Task: estimate the r²SCAN result for Pt diffusing by the vacancy mechanism in pentatitanium trisilicide (P63/mcm) (on Ti's site, paired with a vacancy of Ti) (remark: not checked against measurements; a lower electronic state may exist).
Answer: impurity–vacancy binding energy (positive if attractive) 0.49 eV

Q: What does r2SCAN+rVV10 give for a ferroelectric Pca2_1 Hf0.5Zr0.5O2(001) film sandwiched between V-terminated VN(111) electrodes under short-circuit conditions (8 cation planes thick, ordered alloy, rock-salt VN strained to fit the film, abrupt single-domain model, polarization counted from cubic fluorite) (remark: not checked against measurements)?
A: The Pz(mid-film structure) − Pz(cubic fluorite) at zero field is 58.9 μC/cm2, the electric flux density D at mid-thickness of the film is 59.8 μC/cm2, the εzz at the film center (relative to bulk at the same in-plane lattice) is -0.3 % and the bulk-averaged out-of-plane polar cation–anion offset Δz_bulk is 0.29 Å.

Task: estimate the r2SCAN+rVV10 result for tricarbonyl(trimethylenemethane)ruthenium adsorbed on a full inhibitor layer of HCOOH (bound by HCOOH → CHO2* + ½ H2; 5.6 per nm²), less one molecule per cell, on TiN (100), bare (1.78 nm² cell) (remark: not checked against measurements).
Answer: non-dissociative adsorption energy (negative if bound) -1.04 eV

Q: What does HSE06 give for monoclinic (P21/c) HfO2 with Ba on 9.38% of the cation sites and compensating vacancies on 4.69% of the O sites (stress-free, one quasi-random Hf29Ba3O61 cell) (remark: not checked against measurements)?
A: The mean high-frequency relative permittivity is 4.19.

Task: estimate the r2SCAN with HSE06 band edges result for vanadium (V, which isn't a vacancy) on Be's site in wurtzite BeO (P63mc) (remark: less sure for a partly filled d or f shell; an unsure finite-size correction; the host's gap may be too narrow; this method missed its lab check).
Answer: triple donor level (3+/2+) above Ev 1.09 eV and triple donor level (3+/2+) below Ec 8.47 eV

Q: What does r2SCAN-D4//ωB97X-D3(BJ) give for the gas-phase reaction Ti(N(CH3)2)4 + cyclo[CH2SiH2CH2SiH2] → Ti(CH2SiH2CH2SiH2N(CH3)2)(N(CH3)2)3 (second reactant: a molecular model of a carbosilane ring of two Si; surface modeled: a low-k organosilicate) (remark: not checked against measurements)?
A: The enthalpy of reaction at 298 K is -57.5 kJ mol⁻¹.

Task: estimate the r2SCAN+rVV10 on r2SCAN geometries result for cleavage fracture on (01-12) planes in lithium metaniobate (R3c) (LiNbO3-type structure, cut between atomic planes 0.98 Å apart, with Li outermost on one side and O on the other) (remark: not checked against measurements).
Answer: ideal cleavage strength (rigid separation, estimated at the opening where the r2SCAN stress peaks) 20.5 GPa

Q: What does transition-state theory on optB88-vdW//r2SCAN+rVV10 give for the reaction [C11H19O2]* + MoCl5 → Cl* + [C11H19O2]MoCl4 at a full inhibitor layer of 2,2,6,6-tetramethyl-3,5-heptanedione (enol) (bound by Hthd + OH* → C11H19O2* + H2O; 1.4 per nm²) on amorphous SiO2 with 4.1 OH/nm² (1.45 nm² cell, gas at 10 Pa) (remark: not checked against measurements; from a constrained structure, not a true saddle; one patch of a glass that a learned potential made; the reference layer relaxed to a lower form; the slab has a lower form; with estimated vibrations)?
A: The log10(k/s⁻¹) from the adsorbed state at 400 °C is -18.1.

Q: What does rev-vdW-DF2 give for the reaction Me-amd* → CH3CNCH3* + CH3N* on Al-terminated RuAl(100) (Me-amd: N,N'-dimethylacetamidinate) (remark: this method missed its lab check)?
A: The activation energy (Ea) relative to the adsorbed reactant state is 1.19 eV.

Task: estimate the CCSD(T)//ωB97X-D3(BJ) result for dissociative electron ionisation of an isolated SiCl3(O2CH) molecule giving neutral SiCl2(O2CH), Cl⁺ and 2 outgoing electrons (remark: not checked against measurements).
Answer: 0 K thermochemical threshold energy 17.68 eV

Task: estimate the ωB97M-V//r2SCAN+rVV10 result for clean p(2×2) Ge(100) with tilted (buckled) surface dimers and adsorbed TaF5 (coverage 0.78 per nm², intact) (remark: the same calculation in r2SCAN+rVV10 missed its lab check; counts from the monomer, though the vapour can be largely dimers).
Answer: Ead (negative values indicate attraction to the surface) -1.27 eV

Q: What does CCSD(T)//ωB97X-D3(BJ) give for the gas-phase ion-pair formation e⁻ + Si(O)HMe → Si(O)Me⁺ + H⁻ + e⁻ (remark: not checked against measurements)?
A: The 0 K thermochemical threshold energy is 11.00 eV.

Task: estimate the ωB97M-V//PBE0-D3(BJ) result for the gas-phase reaction TiCp(OMe)3 + HF → TiCpF(OMe)2 + MeOH (remark: not checked against measurements).
Answer: reaction enthalpy at 298 K -49.0 kJ mol⁻¹, Gibbs free energy of reaction at 298 K and 1 bar -53 kJ mol⁻¹, Gibbs free energy of reaction at 500 K and 1 bar -57 kJ mol⁻¹ and Gibbs free energy of reaction at 700 K and 1 bar -61 kJ mol⁻¹

Task: estimate the transition-state theory on optB88-vdW//r2SCAN+rVV10 result for the reaction HfCp(NMe2)3 → C11H22HfN3* + H* (by C-H scission; HfCp(NMe2)3 = (cyclopentadienyl)tris(dimethylamido)hafnium) at a full inhibitor layer of aniline (bound by aniline → C6H6N* + ½ H2; 1.9 per nm²), less one molecule per cell, on bare Ru(0001) (1.57 nm² cell, gas at 10 Pa) (remark: not checked against measurements; with estimated vibrations).
Answer: Arrhenius parameter Ea for the rate constant from the adsorbed state at 250 °C 0.54 eV, log10(k/s⁻¹) from the adsorbed state at 250 °C 7.9, log10 of the reverse rate constant in s⁻¹ at 250 °C 3.5 and log10 γ (γ = reaction probability per collision) at 250 °C 0.0

Task: estimate the non-spin-polarized r2SCAN+rVV10//rev-vdW-DF2 in VASP result for SiF3I* decomposition to SiF3* + I* on NbSi2(10-12) (remark: the same calculation in rev-vdW-DF2 missed its lab check; these minima needn't be the lowest).
Answer: activation barrier of the forward step, referenced to the local minimum just before the saddle point 0.175 eV and reverse reaction barrier, Eb,rev, from the minimum reached by downhill relaxation from the TS to the product side 1.431 eV

Task: estimate the r2SCAN+rVV10//rev-vdW-DF2 result for the reaction CH2NH* → CHNH* + H* on Si-terminated IrSi(011) (axes b < a < c) (remark: the same calculation in rev-vdW-DF2 missed its lab check).
Answer: activation energy (Ea) relative to the adsorbed reactant state 0.43 eV and transition-state energy referenced to the vapor-phase reactant -1.54 eV

Task: estimate the rev-vdW-DF2 result for the reaction Mo(C6H6)* → Mo(cyclo[CCHCHCHCHCH])* + H* on Si-terminated hexagonal MoSi2(10-11) (remark: this method missed its lab check).
Answer: activation energy (Ea) relative to the adsorbed reactant state 2.02 eV

Task: estimate the r2SCAN+rVV10 result for Sc,Nb-codoped polar orthorhombic HfO2 (Pca2₁) with 3.12% Sc and 3.12% Nb on the cation sites (stress-free, one quasi-random Hf30ScNbO64 cell, uniform polarization reversal with oxygen crossing the cation planes, through Pbcm).
Answer: average anion displacement during polarization switching, measured against the cations 0.690 Å and effective charge per anion over the polarization reversal path -2.04 e

Task: estimate the HSE06 on r2SCAN geometries result for a Zn atom (bonded to 4 O; 3.34 Å from the defect) at an O vacancy holding one H (charge -1; as H on metal; the missing O was bonded to 1 In, 2 Ga and 1 Zn; nearest metals Ga at 1.3 Å, In at 1.7 Å, Zn at 2.7 Å, Ga at 3.1 Å and Zn at 3.3 Å) in a-InGaZnO (In:Ga:Zn = 2:1:3) (remark: such values missed their lab check; a learned potential made the glass; metals trap two of the electrons, and in HSE06 such forms are almost never as stable as charge +1).
Answer: nuclear quadrupole coupling constant C_Q of ⁶⁷Zn 16.7 MHz

Task: estimate the B2GP-PLYP-D3(BJ)//ωB97X-D3(BJ) result for dissociative electron ionisation of an isolated CH2FCHF2 molecule giving neutral CH2FCF2, H⁺ and 2 outgoing electrons (parent molecule: 1,1,2-trifluoroethane) (remark: this method's mean absolute error is over its lab check's limit).
Answer: 0 K thermochemical threshold energy 17.79 eV

Q: What does HSE06 on r2SCAN geometries give for a Zn atom (bonded to 4 O at 1.89 to 2.07 Å) in a-InGaZnO (In:Ga:Zn = 4:2:3) (defect-free, quenched sample 2) (remark: such values missed their lab check; a learned potential made the glass)?
A: The nuclear quadrupole coupling constant C_Q of ⁶⁷Zn is 26.0 MHz.

Task: estimate the HSE06 result for a C dangling bond back-bonded to three Si atoms near the interface of SiO2 on the polar (0001) and (000-1) faces of 4H-SiC (0.9 Å into the 4H-SiC from interface 2, the C face, (000-1), of 4H-SiC against SiO2) (remark: one site in one model; one charge is only metastable; this method failed its lab check).
Answer: ε(+1/0) − E_VBM, 4H-SiC -0.13 eV, energy of the 4H-SiC CBM above the +1/0 transition level 3.27 eV, (+1/0) charge transition level above the VBM of amorphous SiO2 2.23 eV and trap depth below the conduction band of amorphous SiO2, +1/0 transition 5.25 eV

Q: What does r2SCAN-D4//ωB97X-D3(BJ) give for dissociative electron capture by gaseous TiH3Cl to give TiH3⁻ and atomic chlorine (remark: not checked against measurements)?
A: The 0 K thermochemical threshold energy is 3.55 eV.

Q: What does r2SCAN+rVV10 give for a parallel bilayer of H-MoTe2 with its upper layer shifted 1/6 of the cell's long diagonal from AbA AbA stacking (under a vertical pressure of 8 GPa, sites lettered from the bottom, anions in capitals, AbA BcB is at 1/3) (remark: not checked against measurements)?
A: The relative enthalpy ΔH with respect to AbA BcB stacking is 258.69 meV per unit cell, the interlayer distance between facing atomic planes is 3.283 Å and the ΔV (top vacuum − bottom vacuum) is -32.0 mV.